Simulation summary

At the PBEsol at r2SCAN's lattice level, the B-B pair (BBe–BBe) in α-beryllia (defect charge -1, C1 point symmetry) shows a minimum B-O bond distance at the defect site of 1.446 angstrom and an average distance to 2 neighbouring O atoms from the defect B whose closest O is further away of 1.510 angstrom.